| Formula | System | Functional | Remark | Result |
|---|---|---|---|---|
| abstraction Ta(CH3)3Cl2(g) + F(g) → Ta(CH2)(CH3)2Cl2(g) + HF(g) | - | ωB97X-D3(BJ) | - | r(C–H) of the reacting bond in the first reactant 1.10 Å; first-reactant Mayer bond order for the C–H bond that undergoes reaction 0.93; Ta Hirshfeld charge (first reactant) 0.68 e; Hirshfeld atomic charge of the carbon at the reaction centre in the first reactant -0.27 e |
| bare W(110) | N atom (bonded to 2 C and Ti, and to W of the surface; one of 3 alike) of intact adsorbed Ti(NMe2)4, coverage 0.88 per nm² | r2SCAN ΔSCF on r2SCAN+rVV10 geometries | its lab check passed, but had no case like this; at best metastable, as a reacted form is lower | N 1s BE (vs. EF, one-point calibration to experiment) 398.64 eV |
| single iron atom on the (111) face of platinum | - | RPBE | the same calculation in r2SCAN+rVV10 missed its lab check on barriers | Ed (hopping, easiest direction) 0.204 eV |
| a single Mg adatom on monolayer MoTe2 | - | transition-state theory on PBEsol with r2SCAN+rVV10's prefactor | the same calculation in r2SCAN+rVV10 missed its lab check on barriers; only a scale, as the barrier is under 3 kT | surface-diffusion hop rate per path, lowest-barrier direction, 100 °C 1.9e+11 s⁻¹; surface-diffusion hop rate per path, lowest-barrier direction, 250 °C 4.4e+11 s⁻¹; surface-diffusion hop rate per path, lowest-barrier direction, 400 °C 7e+11 s⁻¹ |
| Al2O3 (amorphous, 7.2 surface OH per nm²) | N atom (in C12H31MoN4; bonded to H, 2 C and Mo; donating an H bond to O) of reacted Mo(NtBu)2(NMe2)2 (turned into C12H31MoN4 (with H from the slab, on O)), at a coverage of 0.45/nm² | r2SCAN+rVV10 | one small patch, and a learned potential made the glass; the surface is metastable, as it has a lower form; other products may be lower | r(N-H) 1.03 Å; r(N-C) 1.47 Å; r(N-Mo) 2.25 Å; H-bond distance between its own H and the accepting O atom 1.82 Å; vertical offset Δz from the highest non-H atom of the pre-adsorption surface 0.2 Å |
| a shorted capacitor of wurtzite AlN (0001) between Pt(111) electrodes | 8 cation planes thick, fcc Pt strained to fit the film, abrupt single-domain model, with 1 N added for each outermost cation at its top interface, polarized toward the top interface | r2SCAN+rVV10 | not checked against measurements; an electrode reconstructed; an electrode reconstructed in the reference capacitor; includes any change in the interface's reconstruction | formation energy with respect to the stoichiometric interface and N2 at 0 K, without corrections 1.05 eV per N added |
| OH-functionalized amorphous SiO2 at 4.1 OH/nm² | etch step (*O)3SiF + HF(g) + iPrOH(g) → (*O)2SiF2 + *OH + CH3(CH(CH3)(OH))(g) (HF breaking the Si-O back bond, with iPrOH as the proton's relay), cleavage of the 1.61 Å bond of the Si initially coordinated by F at 1.58 Å and O at 1.60, 1.61 and 1.63 Å, cell area 1.45 nm² | transition-state theory on HSE06-D3(BJ)//r2SCAN+rVV10 | r2SCAN+rVV10 missed its lab check on barriers; a higher saddle may lie on the way; one patch of a glass that a learned potential made; one site of one small amorphous model; the reference surface relaxed to a lower form; the surface is metastable, as it has a lower form | log10 of the rate constant in s⁻¹ for reaction from the adsorbed state at 25 °C -8.4; log10 of the rate constant in s⁻¹ for reaction from the adsorbed state at 250 °C 0.4; log10 of the rate constant in s⁻¹ for reaction from the adsorbed state at 600 °C 5.1 |
| amorphous In-Ga-Zn oxide (In:Ga:Zn = 1:1:4) | O atom (bonded to 1 In, 2 Ga and 1 Zn; to 1 In and 2 Ga without the defect; 2.63 Å from the defect) at interstitial H (charge +1; as a hydroxyl; nearest metals Zn at 2.4 Å, Ga at 2.4 Å, Zn at 2.6 Å, In at 2.7 Å and Ga at 2.8 Å) | r2SCAN meta-GGA | not checked against measurements; a learned potential made the glass; includes a lasting rearrangement of the glass; without the cell's charged background, about 0.2 eV higher per unit of positive charge; with the core hole its sign may differ | initial-state oxygen 1s core-electron binding energy minus its mean value in the film without defects 0.14 eV; initial-state O 1s core-level binding energy shift relative to the same atom in the defect-free structure 0.14 eV |